Calculated properties

Mo3S5Se, sheet by PW91 (remark: doubtful: it includes the strain energy of another functional's geometry) -> formation energy -0.86 eV/atom
MnBC (P-6m2, no. 187) by DFT (PBE) (remark: doubtful) -> formation energy 0.08 eV/atom
BaSnO2 (R3m, no. 160) by SCAN (remark: doubtful: it includes the strain energy of another functional's geometry) -> formation energy -1.96 eV/atom
AgTlSe2 (P3m1, no. 156) by vdW-DF-cx (remark: doubtful: it includes the strain energy of another functional's geometry) -> formation energy -0.04 eV/atom